Computed values

* hexagonal HgO, point defect Ge_O, on 1 of 12 sublattice sites: r²SCAN+D3(BJ) substitution energy 2.58 eV
* IrNi3Ge2 (Pmc21), Al substituting for Ge (next to 4 Ir and 5 Ni), 1 in 8: PBEsol substitution energy -0.69 eV
* BeCdSn2As4 (I-42m), Li substituting for Be, 1 in 5: PBEsol+D3(BJ) (remark: doubtful: it includes the strain energy of another functional's geometry) substitution energy 0.40 eV
* CaCu4P2 (R-3m), Pb substituting for Cu (6-fold site), 1 in 16: r²SCAN substitution energy 2.78 eV